Simulation summary

## Sc6CuTeSe in P-6
HISS results
mean density of states in a window of roughly ±0.4 eV centred on EF: 0.641 states/eV per atom

## ScRhPtSn in I-4m2, Ag substituting for Rh, 1 in 8
hybrid DFT (HSE06) results
mean density of states in a window of roughly ±0.4 eV centred on EF: 0.286 states/eV per atom

## SnIn3Cu4 in Pmm2
r2SCAN+SOC results
mean density of states in a window of roughly ±0.4 eV centred on EF: 0.303 states/eV per atom

## Ni8Co4Fe3Mn in Pmm2, point defect Al_Ni (site 6 of 8), 6.25% Al substitution
DFT (PBEsol) results
mean density of states in a window of roughly ±0.4 eV centred on EF: 0.955 states/eV per atom
spin polarization ratio near the Fermi energy: -24.15 %
total spin magnetic moment of the cell: 42.51 Bohr magnetons
largest atomic spin magnetic moment: 3.060 Bohr magnetons

## Mg6CoSn2 in P-62m
vdW-DF-cx results
mean density of states in a window of roughly ±0.4 eV centred on EF: 0.505 states/eV per atom

## In2Pd4La in I4/mmm
LDA (VWN) results
mean density of states in a window of roughly ±0.4 eV centred on EF: 0.435 states/eV per atom

## In4Pd3Pt in R3, neutral point defect Pd_In (next to 6 In, 6 Pd and 1 Pt), supercell size: 32 atoms
r2SCAN+SOC results
mean density of states in a window of roughly ±0.4 eV centred on EF: 0.380 states/eV per atom

## Cu2Ag5 in C2/m, neutral point defect Ag_Cu, supercell size: 35 atoms
DFT (PBEsol) results
mean density of states in a window of roughly ±0.4 eV centred on EF: 0.281 states/eV per atom

## CoRh2ScC in P4/mmm, point defect Cu_Rh, 1 out of 12
DFT (r2SCAN) results
mean density of states in a window of roughly ±0.4 eV centred on EF: 0.424 states/eV per atom

## AlAuMg2 in Fmmm
DFT (PBEsol) results
remark: doubtful: it relaxed to a cell whose proportions differ from the given one's by over 8%
mean density of states in a window of roughly ±0.4 eV centred on EF: 0.348 states/eV per atom
alloy formation enthalpy from the I4/mmm parent compounds Mg3Al and Au3Al: -230.9 meV/atom

## Fe2Ir2Mn2AlGa in P-4m2
DFT (LDA) results
mean density of states in a window of roughly ±0.4 eV centred on EF: 1.096 states/eV per atom
spin polarization ratio near the Fermi energy: 17.06 %
largest atomic spin magnetic moment: 2.404 Bohr magnetons

## InCuY in P-62m
mBEEF results
mean density of states in a window of roughly ±0.4 eV centred on EF: 0.483 states/eV per atom

## Ga3ZnAu4Y2 in C222
DFT (r2SCAN) results
mean density of states in a window of roughly ±0.4 eV centred on EF: 0.434 states/eV per atom

## PdRuSi4 in R-3m
OFR2 results
mean density of states in a window of roughly ±0.4 eV centred on EF: 0.371 states/eV per atom

## VMoS3Se in Pmm2, neutral point defect Cu_i, supercell size: 24 atoms
vdW-DF3-opt1 results
mean density of states in a window of roughly ±0.4 eV centred on EF: 0.448 states/eV per atom

## SnGe5Si8 in R3m, neutral H interstitial, 42-atom cell
DFT (PBEsol) results
mean density of states in a window of roughly ±0.4 eV centred on EF: 0.089 states/eV per atom